Compound; Symmetry; Functional; Interband ε2 averaged over 800–2500 nm
BaMgCu2Si2; P-3m1, #164; r2SCAN meta-GGA; 14